Relaxed structures from a DFT study of RhF6 adsorbed on Si-terminated MnP-type RhSi(011) (axes b < a < c) precovered with 7.6 I per nm²

They can include metastable forms and reference structures, such as a clean host or a free molecule. Learned potentials proposed many of the starting structures, and made any amorphous part.

A slab (F6I12Rh49Si48), relaxed in rev-vdW-DF2 with the first 48 atoms held:
115
Lattice="13.2151 0 0 -5.5688 11.9845 0 0 0 25" pbc="T T F"
Si 12.645 1.027 6
Si 5.431 1.414 6
Si 7.949 4.023 6
Si 0.735 4.41 6
Si 3.253 7.019 6
Si 9.255 7.406 6
Si -1.443 10.016 6
Si 4.559 10.403 6
Rh 10.353 0.718 6.726
Rh 1.421 2.201 6.726
Rh 5.657 3.714 6.726
Rh 9.94 5.197 6.726
Rh 0.961 6.71 6.726
Rh 5.244 8.194 6.726
Rh -3.735 9.707 6.726
Rh 0.548 11.19 6.726
Rh 3.475 0.243 6.992
Rh 7.711 1.756 6.992
Rh -1.221 3.239 6.992
Rh 3.015 4.752 6.992
Rh 7.298 6.235 6.992
Rh -1.681 7.748 6.992
Rh 2.602 9.231 6.992
Rh 6.838 10.744 6.992
Si 3.701 2.543 7.718
Si 9.702 2.93 7.718
Si -0.995 5.539 7.718
Si 5.006 5.926 7.718
Si 7.524 8.535 7.718
Si 0.31 8.922 7.718
Si 2.828 11.531 7.718
Si -4.386 11.918 7.718
Si 0.161 2.173 8.795
Si 6.162 2.559 8.795
Si 8.68 5.169 8.795
Si 1.466 5.556 8.795
Si 3.984 8.165 8.795
Si -3.23 8.552 8.795
Si -0.712 11.161 8.795
Si 5.289 11.548 8.795
Rh 6.848 0.35 9.521
Rh 11.084 1.863 9.521
Rh 2.152 3.346 9.521
Rh 6.388 4.859 9.521
Rh -2.544 6.343 9.521
Rh 1.692 7.856 9.521
Rh 5.975 9.339 9.521
Rh -3.004 10.852 9.521
Rh 3.744 5.926 9.749
Rh 3.373 10.406 9.746
Rh 4.238 1.405 9.807
Rh 8.448 2.917 9.781
Rh -0.466 4.388 9.774
Rh 8.054 7.406 9.796
Rh -0.948 8.925 9.813
Rh 7.576 11.921 9.808
Si 9.103 0.718 10.499
Si 1.963 1.073 10.505
Si 4.39 3.733 10.477
Si 10.474 4.062 10.482
Si -0.271 6.7 10.509
Si 5.754 7.08 10.499
Si 8.22 9.712 10.524
Si 1.102 10.058 10.468
Si 6.975 3.726 11.548
Si 5.624 0.354 11.603
Si 11.607 0.746 11.605
Si 0.965 3.39 11.631
Si 9.468 6.404 11.596
Si 2.256 6.77 11.642
Si 4.722 9.329 11.627
Si -2.486 9.778 11.619
Rh 2.401 9.083 12.196
Rh 7.598 1.518 12.334
Rh -1.384 3.048 12.292
Rh 2.973 4.554 12.295
Rh 7.178 6.073 12.276
Rh -1.77 7.545 12.345
Rh 6.718 10.519 12.334
Rh 3.305 0.081 12.365
Rh 0.666 1.109 12.473
Rh 4.988 2.58 12.47
Rh 9.209 4.098 12.483
Rh 0.285 5.556 12.457
Rh 4.545 7.108 12.495
Rh 8.787 8.605 12.545
Rh -0.205 10.091 12.473
Rh 4.072 11.566 12.49
Si 5.26 4.875 13.102
Si -1.967 5.228 13.214
Si 0.525 7.898 13.218
Si 2.737 2.297 13.341
Si 9.792 1.923 13.365
Si 6.521 8.199 13.388
Si -4.319 10.935 13.395
Si 1.897 11.065 13.416
F 0.834 4.898 14.567
I 6.27 1.854 14.696
I -0.446 2.124 14.654
I 7.89 5.008 14.667
I -3.045 7.915 14.734
I 5.336 10.854 14.676
I -1.317 11.012 14.693
F -1.88 5.167 14.897
I 3.635 5.829 14.855
F 0.52 7.698 14.883
I 2.819 2.425 15.901
I 9.632 2.087 15.979
Rh -0.117 5.896 16.012
I 6.47 7.896 15.998
I 1.99 10.574 15.951
I -4.522 10.994 15.997
F 1.514 6.276 16.897
F -0.457 4.311 16.974
F -1.148 6.971 17.206

A slab (F6I12Rh49Si48), relaxed in rev-vdW-DF2 with the first 48 atoms held:
115
Lattice="13.2151 0 0 -5.5688 11.9845 0 0 0 25" pbc="T T F"
Si 12.645 1.027 6
Si 5.431 1.414 6
Si 7.949 4.023 6
Si 0.735 4.41 6
Si 3.253 7.019 6
Si 9.255 7.406 6
Si -1.443 10.016 6
Si 4.559 10.403 6
Rh 10.353 0.718 6.726
Rh 1.421 2.201 6.726
Rh 5.657 3.714 6.726
Rh 9.94 5.197 6.726
Rh 0.961 6.71 6.726
Rh 5.244 8.194 6.726
Rh -3.735 9.707 6.726
Rh 0.548 11.19 6.726
Rh 3.475 0.243 6.992
Rh 7.711 1.756 6.992
Rh -1.221 3.239 6.992
Rh 3.015 4.752 6.992
Rh 7.298 6.235 6.992
Rh -1.681 7.748 6.992
Rh 2.602 9.231 6.992
Rh 6.838 10.744 6.992
Si 3.701 2.543 7.718
Si 9.702 2.93 7.718
Si -0.995 5.539 7.718
Si 5.006 5.926 7.718
Si 7.524 8.535 7.718
Si 0.31 8.922 7.718
Si 2.828 11.531 7.718
Si -4.386 11.918 7.718
Si 0.161 2.173 8.795
Si 6.162 2.559 8.795
Si 8.68 5.169 8.795
Si 1.466 5.556 8.795
Si 3.984 8.165 8.795
Si -3.23 8.552 8.795
Si -0.712 11.161 8.795
Si 5.289 11.548 8.795
Rh 6.848 0.35 9.521
Rh 11.084 1.863 9.521
Rh 2.152 3.346 9.521
Rh 6.388 4.859 9.521
Rh -2.544 6.343 9.521
Rh 1.692 7.856 9.521
Rh 5.975 9.339 9.521
Rh -3.004 10.852 9.521
Rh -0.448 4.406 9.725
Rh 3.757 5.942 9.731
Rh 4.234 1.407 9.817
Rh 8.441 2.936 9.804
Rh 8.05 7.399 9.807
Rh -0.942 8.926 9.808
Rh 3.364 10.399 9.793
Rh 7.561 11.904 9.764
Si 10.494 4.071 10.442
Si 9.108 0.74 10.502
Si 1.937 1.07 10.51
Si 4.405 3.733 10.473
Si -0.28 6.695 10.503
Si 5.769 7.059 10.51
Si 8.228 9.717 10.503
Si 1.089 10.061 10.497
Si 5.653 0.399 11.618
Si 11.639 0.798 11.649
Si 6.912 3.752 11.611
Si 9.424 6.379 11.598
Si 2.241 6.738 11.598
Si 4.753 9.352 11.607
Si -2.461 9.784 11.608
Si 0.93 3.388 11.664
Rh -1.395 3.12 12.159
Rh 2.989 4.533 12.177
Rh -1.805 7.536 12.306
Rh 2.446 9.05 12.298
Rh 6.742 10.537 12.305
Rh 3.332 0.081 12.358
Rh 7.643 1.534 12.377
Rh 9.193 4.1 12.438
Rh 7.131 6.038 12.351
Rh 0.679 1.098 12.45
Rh 4.983 2.591 12.504
Rh 0.294 5.599 12.474
Rh 4.513 7.093 12.508
Rh 8.789 8.6 12.512
Rh -0.175 10.106 12.493
Rh 4.099 11.549 12.453
Si 2.663 2.33 13.238
Si -1.938 5.182 13.208
Si 9.947 1.968 13.316
Si 0.426 7.902 13.253
Si -4.285 10.93 13.329
Si 5.032 4.914 13.385
Si 6.558 8.192 13.385
Si 1.905 11.183 13.376
F 0.983 5.16 14.606
I 5.419 10.932 14.643
I 6.34 1.991 14.717
I 8.118 5.028 14.682
I 3.154 7.819 14.663
I -3.045 7.945 14.697
I -1.316 11.098 14.703
F -1.806 5.152 14.886
F 0.144 7.85 14.926
I 1.821 2.496 15.553
I 10.26 2.167 15.831
I 4.658 4.854 15.949
I -4.513 11.023 15.945
Rh -0.14 5.995 16.034
I 6.645 7.982 16
I 2.008 10.947 15.986
F -0.266 4.374 16.987
F 1.378 6.593 16.986
F -1.347 6.893 17.209

A slab (F6I12Rh49Si48), relaxed in rev-vdW-DF2 with the first 48 atoms held:
115
Lattice="13.2151 0 0 -5.5688 11.9845 0 0 0 25" pbc="T T F"
Si 12.645 1.027 6
Si 5.431 1.414 6
Si 7.949 4.023 6
Si 0.735 4.41 6
Si 3.253 7.019 6
Si 9.255 7.406 6
Si -1.443 10.016 6
Si 4.559 10.403 6
Rh 10.353 0.718 6.726
Rh 1.421 2.201 6.726
Rh 5.657 3.714 6.726
Rh 9.94 5.197 6.726
Rh 0.961 6.71 6.726
Rh 5.244 8.194 6.726
Rh -3.735 9.707 6.726
Rh 0.548 11.19 6.726
Rh 3.475 0.243 6.992
Rh 7.711 1.756 6.992
Rh -1.221 3.239 6.992
Rh 3.015 4.752 6.992
Rh 7.298 6.235 6.992
Rh -1.681 7.748 6.992
Rh 2.602 9.231 6.992
Rh 6.838 10.744 6.992
Si 3.701 2.543 7.718
Si 9.702 2.93 7.718
Si -0.995 5.539 7.718
Si 5.006 5.926 7.718
Si 7.524 8.535 7.718
Si 0.31 8.922 7.718
Si 2.828 11.531 7.718
Si -4.386 11.918 7.718
Si 0.161 2.173 8.795
Si 6.162 2.559 8.795
Si 8.68 5.169 8.795
Si 1.466 5.556 8.795
Si 3.984 8.165 8.795
Si -3.23 8.552 8.795
Si -0.712 11.161 8.795
Si 5.289 11.548 8.795
Rh 6.848 0.35 9.521
Rh 11.084 1.863 9.521
Rh 2.152 3.346 9.521
Rh 6.388 4.859 9.521
Rh -2.544 6.343 9.521
Rh 1.692 7.856 9.521
Rh 5.975 9.339 9.521
Rh -3.004 10.852 9.521
Rh 3.755 5.944 9.738
Rh 4.22 1.397 9.809
Rh 8.451 2.941 9.807
Rh -0.459 4.389 9.765
Rh 8.041 7.399 9.792
Rh -0.94 8.93 9.8
Rh 3.356 10.389 9.793
Rh 7.57 11.915 9.759
Si 4.408 3.725 10.443
Si 9.124 0.738 10.484
Si 10.507 4.047 10.496
Si -0.279 6.715 10.492
Si 5.771 7.062 10.507
Si 8.235 9.717 10.501
Si 1.088 10.049 10.526
Si 1.912 1.074 10.579
Si 5.653 0.374 11.614
Si 0.949 3.398 11.619
Si 6.938 3.766 11.598
Si 9.409 6.441 11.557
Si 2.22 6.764 11.602
Si 4.754 9.37 11.589
Si -2.444 9.804 11.598
Si 11.71 0.865 11.666
Rh 2.988 4.596 12.133
Rh 6.753 10.591 12.232
Rh 3.351 0.07 12.345
Rh 7.634 1.546 12.333
Rh -1.784 7.595 12.3
Rh 2.465 9.025 12.328
Rh -1.343 3.137 12.383
Rh 7.151 6.051 12.359
Rh 4.961 2.594 12.471
Rh 9.211 4.114 12.475
Rh 0.268 5.639 12.472
Rh 4.566 7.129 12.523
Rh 4.099 11.572 12.45
Rh 8.759 8.631 12.569
Rh -0.139 10.085 12.552
Rh 0.805 1.219 12.651
Si -2.06 5.349 13.101
Si 5.119 4.903 13.242
Si 9.909 1.934 13.321
Si -4.248 10.942 13.282
Si 0.436 7.867 13.43
Si 1.912 11.179 13.39
Si 2.771 2.332 13.503
Si 6.553 8.202 13.468
F 2.193 3.859 14.337
I 5.336 10.724 14.588
I 6.335 1.898 14.663
I 8.041 4.954 14.723
I 3.169 7.686 14.675
I -3.07 7.765 14.697
I -1.423 10.968 14.717
I -0.624 4.316 14.944
F 4.95 4.835 14.923
F 3.273 1.959 15.11
I 0.787 0.053 15.576
I 10.011 1.965 15.883
I 2.041 10.954 15.987
Rh 3.348 3.883 16.122
I 0.073 7.738 16.061
I 6.682 7.942 16.086
F 3.143 5.659 16.779
F 1.82 3.219 17.022
F 4.595 3.529 17.505

A slab (I12Rh48Si48), relaxed in rev-vdW-DF2 with the first 48 atoms held:
108
Lattice="13.2151 0 0 -5.5688 11.9845 0 0 0 25" pbc="T T F"
Si 12.645 1.027 6
Si 5.431 1.414 6
Si 7.949 4.023 6
Si 0.735 4.41 6
Si 3.253 7.019 6
Si 9.255 7.406 6
Si -1.443 10.016 6
Si 4.559 10.403 6
Rh 10.353 0.718 6.726
Rh 1.421 2.201 6.726
Rh 5.657 3.714 6.726
Rh 9.94 5.197 6.726
Rh 0.961 6.71 6.726
Rh 5.244 8.194 6.726
Rh -3.735 9.707 6.726
Rh 0.548 11.19 6.726
Rh 3.475 0.243 6.992
Rh 7.711 1.756 6.992
Rh -1.221 3.239 6.992
Rh 3.015 4.752 6.992
Rh 7.298 6.235 6.992
Rh -1.681 7.748 6.992
Rh 2.602 9.231 6.992
Rh 6.838 10.744 6.992
Si 3.701 2.543 7.718
Si 9.702 2.93 7.718
Si -0.995 5.539 7.718
Si 5.006 5.926 7.718
Si 7.524 8.535 7.718
Si 0.31 8.922 7.718
Si 2.828 11.531 7.718
Si -4.386 11.918 7.718
Si 0.161 2.173 8.795
Si 6.162 2.559 8.795
Si 8.68 5.169 8.795
Si 1.466 5.556 8.795
Si 3.984 8.165 8.795
Si -3.23 8.552 8.795
Si -0.712 11.161 8.795
Si 5.289 11.548 8.795
Rh 6.848 0.35 9.521
Rh 11.084 1.863 9.521
Rh 2.152 3.346 9.521
Rh 6.388 4.859 9.521
Rh -2.544 6.343 9.521
Rh 1.692 7.856 9.521
Rh 5.975 9.339 9.521
Rh -3.004 10.852 9.521
Rh 4.233 1.404 9.811
Rh 8.453 2.924 9.778
Rh -0.476 4.378 9.778
Rh 3.746 5.91 9.757
Rh 8.044 7.398 9.763
Rh -0.944 8.937 9.808
Rh 3.379 10.413 9.753
Rh 7.582 11.926 9.832
Si 9.127 0.722 10.496
Si 1.959 1.075 10.547
Si 4.385 3.719 10.501
Si 10.472 4.053 10.5
Si -0.283 6.703 10.47
Si 5.75 7.087 10.498
Si 8.221 9.703 10.545
Si 1.109 10.068 10.458
Si 6.978 3.745 11.537
Si 5.632 0.363 11.597
Si 11.64 0.809 11.637
Si 0.976 3.405 11.641
Si 9.473 6.473 11.582
Si 2.3 6.737 11.591
Si 4.767 9.358 11.649
Si -2.478 9.801 11.641
Rh 7.192 6.131 12.243
Rh 2.442 9.07 12.18
Rh 7.628 1.546 12.271
Rh -1.722 7.588 12.312
Rh 3.333 0.1 12.385
Rh -1.363 3.105 12.415
Rh 2.97 4.555 12.372
Rh 0.289 5.598 12.439
Rh 6.741 10.569 12.373
Rh 0.703 1.143 12.542
Rh 5.015 2.595 12.503
Rh 9.197 4.136 12.493
Rh 4.546 7.099 12.509
Rh 8.804 8.646 12.538
Rh -0.16 10.098 12.477
Rh 4.074 11.572 12.499
Si 5.29 4.888 13.119
Si -2.013 5.318 13.107
Si 0.612 7.884 13.062
Si 9.81 1.959 13.342
Si 2.773 2.301 13.397
Si 6.523 8.236 13.36
Si -4.269 10.922 13.421
Si 1.905 11.068 13.422
I 6.304 1.661 14.655
I 7.705 4.964 14.659
I -1.404 10.793 14.702
I 5.476 11.111 14.691
I -0.204 2.517 14.766
I 3.374 5.901 14.83
I -2.415 7.082 15.029
I 6.355 7.961 15.939
I 2.04 10.351 15.927
I 9.657 2.164 15.966
I 3.054 2.341 15.994
I -4.499 10.912 16.022
